tetragonal BaPt(CN)4 (space group No. 123) | derived from G₀W₀@HSE06 | G0W0 correction to the HSE06 band gap: 1.59 eV